{"compound": "W on the Si site at the Σ11 (113)[1-10] symmetric tilt grain boundary in fluorite CoSi2", "system": "one solute atom per 0.94 nm²", "method": "PBEsol", "remark": "not checked against measurements", "E_seg,min (from a substitutional site in bulk CoSi2, negative if bound) [eV]": -0.24}